Calculated properties

| compound | functional | result |
|---|---|---|
| rock salt-type TiC(001)/V(110) interface | r2SCAN+rVV10 | interface separation energy 4.43 J m⁻²; work of adhesion Wad (at most 2γ_metal) 4.43 J m⁻²; contact angle 59.0 degrees; interfacial separation 1.75 Å |
| cubic In2O3(110)/cubic Sc2O3(110) | r2SCAN+rVV10 | work of separation per unit area 3.09 J m⁻²; shortest interfacial contact distance 2.09 Å; interface dipole potential 0.845 eV |
| hexagonal BN(0001)/rhombohedral MgCN2(01-12) | r2SCAN+rVV10 | work of separation per unit area 0.327 J m⁻²; shortest interfacial contact distance 3.07 Å; interface dipole potential -0.118 eV |
| tetragonal ZnGeAs2(110)/cubic GaAs(110) | r2SCAN+rVV10 | work of separation per unit area 1.67 J m⁻²; shortest interfacial contact distance 2.42 Å; interface dipole potential 0.0766 eV |
| P63/mmc GaS(0001) on Ibam SiS2(100) | r2SCAN+rVV10 | work of separation per unit area 0.114 J m⁻²; shortest interfacial contact distance 3.56 Å; interface dipole potential 0.0425 eV |
| cubic Li2S(111)/tetragonal AgInS2(101), fit 2 | r2SCAN+rVV10 | work of separation per unit area 0.457 J m⁻²; shortest interfacial contact distance 2.31 Å; interface dipole potential -1.94 eV |
| tetragonal PbClF(001)/orthorhombic Sr3Sn2O7(100) | r2SCAN+rVV10 | work of separation per unit area 0.566 J m⁻²; shortest interfacial contact distance 2.89 Å; interface dipole potential 1.20 eV |
| cubic SrF2(110)/orthorhombic SrV2O6(001) | r2SCAN+rVV10 | work of separation per unit area 0.562 J m⁻²; shortest interfacial contact distance 2.43 Å; interface dipole potential -1.31 eV |